First-principles data

According to r2SCAN meta-GGA, BaCa$_2$Ti$_2$O$_7$ (barium calcium titanium oxide) [I4/mmm, no. 139] has an electron mass (in the ab plane) of 0.46 m_e.
At the r2SCAN+rVV10 level, C$_{21}$H$_{21}$ClO$_3$Sn [R3, no. 146] shows an electron mass (in the ab plane) of 1.8 m_e and an electron mass (along c) of 0.92 m_e.
At the r2SCAN+rVV10 level, Ra$_2$PoBr$_2$ [P$\bar{3}$m1, no. 164] shows an electron mass (in the ab plane) of 0.24 m_e and an electron mass (along c) of 0.26 m_e.
At the r2SCAN+rVV10 level, K2BaPbBi2 [Pmc21] shows an electron mass (along a) of 0.24 m_e, an electron mass (along c) of 0.80 m_e and an electron mass (along b) of 1.0 m_e.
According to r2SCAN+rVV10, Nd2Se6SmTl3 [C2/m, #12] has an electron mass (along a) of 0.50 m_e, an electron mass (along b) of 0.51 m_e and an electron mass (normal to the ab plane) of 4.7 m_e.
At the r2SCAN meta-GGA level, potassium platinocyanide (K$_2$Pt(CN)$_4$) [Pccn, no. 56] shows an electron mass (along c) of 0.28 m_e, an electron mass (along a) of 3.6 m_e and an electron mass (along b) of 8.7 m_e.
According to r2SCAN meta-GGA, Na$_6$OTe$_2$ [P$\bar{3}$m1, no. 164] has an electron mass (in the ab plane) of 0.24 m_e and an electron mass (along c) of 0.27 m_e.
According to r2SCAN meta-GGA, Li$_2$Mg$_3$PaSe$_6$ (lithium magnesium protactinium selenide) [C2/m, no. 12] has an electron mass (at 2° from a) of 3.8 m_e, an electron mass (along b) of 4.2 m_e and an electron mass (at 2° from the normal to the ab plane) of 34 m_e.